Computed values

Compound & Symmetry & Case & Theory & Remark & Result \\
\hline
Nb3Au & Pm-3n & Zr substituting for Au, 25% Zr & HSE & - & density of states N(E) averaged over approximately E$_F$ ± 0.4 eV 0.821 states/eV per atom \\
Al$_4$Mo & Cm & substitutional Bi impurity at the Al site (site 1 of 7), Bi doping level: 2.08% & HSE & - & density of states N(E) averaged over approximately E$_F$ ± 0.4 eV 0.180 states/eV per atom \\
Hf3Zr4TiN8 & Cm & neutral Hf-on-Zr antisite (site 1 of 4), 48-atom cell & GGA-PBEsol & - & density of states N(E) averaged over approximately E$_F$ ± 0.4 eV 0.331 states/eV per atom \\
A15 IrV$_3$ & - & - & GGA-PBEsol & - & density of states N(E) averaged over approximately E$_F$ ± 0.4 eV 0.827 states/eV per atom \\
AlMg$_6$Zn & P$\bar{6}$m2 & Sn$_\text{Al}$, on 1 of 6 sublattice sites & HSE & - & density of states N(E) averaged over approximately E$_F$ ± 0.4 eV 0.326 states/eV per atom \\
Mn$_2$Ni$_3$ & C2/m & - & GGA-PBEsol & - & density of states N(E) averaged over approximately E$_F$ ± 0.4 eV 1.522 states/eV per atom; spin polarization P close to the Fermi level -20.94 %; largest atomic spin magnetic moment 0.532 Bohr magnetons \\
Se$_2$Ta$_2$Te$_4$W & P3m1 & V$_\text{Ta}^{0}$ (site 2 of 2), supercell of 36 atoms & r²SCAN & doubtful: the cells may differ in a second way, such as a distortion that only some of them made, so their differences needn't come from the stated change & density of states N(E) averaged over approximately E$_F$ ± 0.4 eV 0.397 states/eV per atom \\
SrPb2SnO & P4/mmm & - & DFT-LDA & - & density of states N(E) averaged over approximately E$_F$ ± 0.4 eV 0.240 states/eV per atom; isotropic shear modulus μ (Hill approximation) 32.80 GPa; modulus of elasticity (Hill average) 83.63 GPa; highest Γ-point phonon frequency of the simulation cell 366.0 cm-1; Poisson's ratio (Voigt–Reuss–Hill average) 0.275; polycrystalline longitudinal elastic wave velocity v$_l$ 3.491 km/s \\
Pt$_3$Sn$_4$U$_3$ & I$\bar{4}$3d & Cd$_\text{Sn}$, on 1 of 16 sublattice sites & GGA-PBEsol & not the ground state & density of states N(E) averaged over approximately E$_F$ ± 0.4 eV 2.138 states/eV per atom; spin polarization P close to the Fermi level 52.26 %; total magnetic moment per cell 15.11 Bohr magnetons; largest atomic spin magnetic moment 1.409 Bohr magnetons \\
Hf$_3$N$_4$Zr & P$\bar{6}$m2 & S$_\text{N}$ (next to 6 Hf), on 1 of 16 sublattice sites & GGA-PBEsol & - & density of states N(E) averaged over approximately E$_F$ ± 0.4 eV 0.258 states/eV per atom \\
Hf2NbSiC4 & Pmc21 & neutral Si vacancy, 32-atom cell & r²SCAN & - & density of states N(E) averaged over approximately E$_F$ ± 0.4 eV 0.218 states/eV per atom \\
GeMgYb & Pnma & - & HSEsol & - & density of states N(E) averaged over approximately E$_F$ ± 0.4 eV 0.105 states/eV per atom \\
P$_2$Pa & P4/nmm & - & GGA-PBEsol & - & density of states N(E) averaged over approximately E$_F$ ± 0.4 eV 0.667 states/eV per atom \\
HfSeTe & P3m1 & As substituting for Se (site 1 of 4), 1 in 16 & DFT-LDA & - & density of states N(E) averaged over approximately E$_F$ ± 0.4 eV 0.237 states/eV per atom \\
K$_2$LaO$_6$Ru & Fm$\bar{3}$m & - & optB86b-vdW & - & density of states N(E) averaged over approximately E$_F$ ± 0.4 eV 0.492 states/eV per atom \\
ZrRu6P4 & P-6m2 & neutral P vacancy (6-fold site), 33-atom cell & GGA-PBEsol & - & density of states N(E) averaged over approximately E$_F$ ± 0.4 eV 0.499 states/eV per atom \\
Au$_4$InSi$_3$Sr$_2$ & P$\bar{4}$m2 & V$_\text{Au}^{0}$ (site 1 of 3), supercell of 30 atoms & DFT-LDA & - & density of states N(E) averaged over approximately E$_F$ ± 0.4 eV 0.412 states/eV per atom \\
Hf$_2$RhV$_3$ & R$\bar{3}$m & neutral antisite vanadium on the hafnium sublattice, supercell of 24 atoms & MS0 & - & density of states N(E) averaged over approximately E$_F$ ± 0.4 eV 0.859 states/eV per atom \\
Co$_3$Sc$_2$Si & P6$_3$/mmc & Ge$_\text{Si}$, on 1 of 6 sublattice sites & HSE & - & density of states N(E) averaged over approximately E$_F$ ± 0.4 eV 0.411 states/eV per atom \\
Cr$_3$Ni$_5$ & Cmmm & V$_\text{Cr}^{0}$ (next to 4 Cr and 8 Ni), supercell of 32 atoms & GGA-PBEsol & doubtful & density of states N(E) averaged over approximately E$_F$ ± 0.4 eV 1.272 states/eV per atom; spin polarization P close to the Fermi level 40.26 %; total magnetic moment per cell 9.733 Bohr magnetons; largest atomic spin magnetic moment 1.773 Bohr magnetons \\
Ni$_7$PdPt$_3$ & P1 & Ni$_\text{Pt}^{0}$ (site 1 of 3), supercell of 33 atoms & r²SCAN & - & density of states N(E) averaged over approximately E$_F$ ± 0.4 eV 1.064 states/eV per atom; spin polarization P close to the Fermi level -70.75 %; total magnetic moment per cell 22.02 Bohr magnetons; largest atomic spin magnetic moment 0.923 Bohr magnetons \\
Ni$_2$Se$_2$Tl & I4/mmm & Se$_\text{Ni}^{0}$, supercell of 25 atoms & DFT-LDA & - & density of states N(E) averaged over approximately E$_F$ ± 0.4 eV 0.772 states/eV per atom \\
Nb2W5C2N5 & P-6m2 & - & DFT-LDA & - & density of states N(E) averaged over approximately E$_F$ ± 0.4 eV 0.344 states/eV per atom \\
pyrite-type PdSe$_2$ & - & Co$_\text{Pd}$, 25% Co-doped & r2SCAN+rVV10 & - & density of states N(E) averaged over approximately E$_F$ ± 0.4 eV 0.605 states/eV per atom \\
Pt$_7$Sr$_3$Zn$_2$ & C2/m & Zn$_\text{i}^{0}$, supercell of 48 atoms & r2SCAN+SOC & - & density of states N(E) averaged over approximately E$_F$ ± 0.4 eV 0.403 states/eV per atom \\
NaBa3Ta2O9 & P-3m1 & F substituting for O (next to 2 Ta), 1 in 18 & GGA-PBEsol & - & density of states N(E) averaged over approximately E$_F$ ± 0.4 eV 0.479 states/eV per atom \\
Al$_2$La$_3$O$_7$ & I4/mmm & Sr$_\text{La}$ (9-fold site), on 1 of 12 sublattice sites & r²SCAN & doubtful & density of states N(E) averaged over approximately E$_F$ ± 0.4 eV 0.135 states/eV per atom \\
RuN2 & Pnnm & W substituting for Ru, 1 in 8 & optB86b-vdW & - & density of states N(E) averaged over approximately E$_F$ ± 0.4 eV 0.407 states/eV per atom \\
AlNbNi$_2$ & P6$_3$/mmc & V$_\text{Al}^{0}$, supercell of 32 atoms & r2SCAN+rVV10 & - & density of states N(E) averaged over approximately E$_F$ ± 0.4 eV 0.586 states/eV per atom \\
ScRu2Ga2 & P4/mbm & Sn substituting for Ga, 1 in 12 & N12 & - & density of states N(E) averaged over approximately E$_F$ ± 0.4 eV 0.468 states/eV per atom \\
hexagonal MoP & - & Zn$_\text{Mo}$, on 1 of 27 sublattice sites & r²SCAN & - & density of states N(E) averaged over approximately E$_F$ ± 0.4 eV 0.383 states/eV per atom \\
Hf$_2$N$_2$Zr & R3m & V$_\text{Hf}^{0}$ (site 1 of 2), supercell of 35 atoms & GGA-PBEsol & doubtful: the average over energy may be far from the value at the Fermi level itself, and can even change the other way & density of states N(E) averaged over approximately E$_F$ ± 0.4 eV 0.576 states/eV per atom \\